According to DFT (r2SCAN), CuMnRh6 (P4/mmm, No. 123) has a largest spin moment within a sphere of 3.65 μB.

According to r2SCAN shifted to the HSE06 gap, O2Sc2Te (I4/mmm, No. 139) has a refractive index at 589 nm (across c) of 3.43 and a refractive index at 589 nm (along c) of 2.88.

At the DFT (r2SCAN) level, Hf2V3Mn (R-3m) shows a unscreened plasma energy of free electrons of 3.04 eV, a least unscreened plasma energy over polarisations of 2.98 eV, a lowest plasmon of 8.96 eV, a plasmonic quality −ε1/ε2 at 633 nm of 0.14, a sunlight absorbed by an opaque piece of 39 % and a daylight through a 10 nm film of 17 %.

According to hybrid DFT (HSE06), C18H54B2P2Si4 (P-1) has a calculated least direct gap of 6.74 eV and a calculated band gap with spin-orbit coupling of 6.69 eV.